According to r2SCAN, tetragonal Fe₂Nb₃W (space group #123) (antiferromagnetic order between adjacent (110) planes) has an atomic volume of 15.4 Å³/atom.